Computed values

yttrium cobalt silicide (YCo₂Si₂) (I4/mmm), (100)-oriented surface, 5.7 Å thick | SCAN+rVV10 (remark: doubtful: it includes the strain energy of another functional's geometry) | surface energy 2.57 J/m^2
Sc₂NO (C2/c), (001)-oriented surface, 11.1 Å thick | hybrid DFT (HSE06) | electronic density of states near the Fermi level (within about 0.2 eV) 0.271 states/eV per atom
cadmium mercury telluride (Cd₂HgTe₃) (Imm2), (100)-oriented surface, 9.2 Å thick | hybrid DFT (HSE06) | electron affinity χ 3.80 eV
Cr-Ir-Ni compound CrIrNi (P2₁/m), (010)-oriented surface, 6.2 Å thick | DFT (PBEsol) | surface energy 2.79 J/m^2
strontium rhodium arsenide (SrRh₂As₂) (P2₁/c) | hybrid DFT (HSE06) | electronic density of states near the Fermi level (within about 0.4 eV) 0.267 states/eV per atom
InAl₅P₂As₄ (P3m1) | GW (G0W0@PBE) | computed widest DOS gap near the Fermi level EF 1.073 eV | computed energy separation between the highest filled and lowest empty states 1.073 eV
tantalum molybdenum nitride (TaMoN₂) (P-3m1), (11-20)-oriented surface, 8.6 Å thick | hybrid DFT (HSE06) | electronic density of states near the Fermi level (within about 0.2 eV) 0.298 states/eV per atom
SrRuP2O8 (C2/m) | hybrid DFT (HSE06) | computed energy separation between the highest filled and lowest empty states 1.989 eV | maximum spin magnetic moment on a single atom 1.293 μ_B
ZrNbCGe (P-3m1), (11-20)-oriented surface, 4.9 Å thick | hybrid DFT (HSE06) (remark: doubtful: it includes the strain energy of another functional's geometry) | surface energy 2.30 J/m^2
manganese iron silicide (MnFe₃Si₄) (R3), Ge(Si) defect (next to 6 Fe, 1 Mn and 6 Si), substitution level 1/16 | vdW-DF-cx (remark: doubtful: it includes the strain energy of another functional's geometry) | ΔE_sub 0.99 eV
silver indium antimonide (Ag₆InSb) (P4/mmm), Au(Ag) defect (next to 8 Ag, 2 In and 2 Sb), substitution level 1/24 | DFT (r2SCAN) | ΔE_sub -0.16 eV
V5Mo4Rh (P4/mmm), (110) surface, 8.6 Å film | HSE12 (remark: doubtful: it includes the strain energy of another functional's geometry) | surface energy 2.99 J/m^2
Sr-Cu-Bi compound SrCuBi (P-6m2) | TM | electronic density of states near the Fermi level (within about 0.2 eV) 0.296 states/eV per atom | average electron speed at the Fermi level 3.857 10⁵ m/s
cubic inverse perovskite Ca₃SiO, Ge(Si) defect, substitution level 1/7 | AM05 | computed energy separation between the highest filled and lowest empty states 0.000 eV
chromium nitride (Cr₄N) (Fdd2), (010)-oriented surface, 9.2 Å thick | DFT-LDA (remark: doubtful: it includes the strain energy of another functional's geometry) | surface energy 3.43 J/m^2
AgCu₂PS₄ (Pmn2₁), Pd(Cu) defect, substitution level 1/8 | HISS | computed energy separation between the highest filled and lowest empty states 2.072 eV | total magnetic moment per cell 1 μ_B | maximum spin magnetic moment on a single atom 0.707 μ_B
tantalum molybdenum nitride (TaMo₂N₃) (P-31m), V(N)× defect, relative to the pure elements, supercell of 36 atoms | DFT (PBEsol) | formation energy E_f 2.35 eV
Be2PN3 (Cmc21), As substituting for N (next to 3 Be and 1 P), 1 in 18 | DD-RSH-CAM | computed widest DOS gap near the Fermi level EF 4.996 eV | computed energy separation between the highest filled and lowest empty states 4.996 eV
Ga5PNAs2Sb (Cm) | PET-OMAD-S (machine-learned potential) | atomic volume 20.3 Å^3/atom
TaMoS₂Te₂ (Pm), two-dimensional structure, thickness of 2 layers | rVV10 | electronic density of states near the Fermi level (within about 0.2 eV) 0.698 states/eV per atom
indium lanthanum selenide (InLaSe₃) (P2₁/m) | hybrid DFT (HSE06) | computed electronic band gap 1.59 eV
Nb-V-Fe compound Nb₂V₃Fe (P6₃/mmc) | hybrid DFT (HSE06) | electronic density of states near the Fermi level (within about 0.4 eV) 0.640 states/eV per atom
hafnium zirconium tin sulfide (HfZrSn₂S₈) (P2/m) | r2SCAN+D3(BJ) | atomic volume 22.9 Å^3/atom
nickel silicide (Ni₃Si₄) (C2/m), (001)-oriented surface, 17.9 Å thick | DFT (r2SCAN) | electronic density of states near the Fermi level (within about 0.2 eV) 0.288 states/eV per atom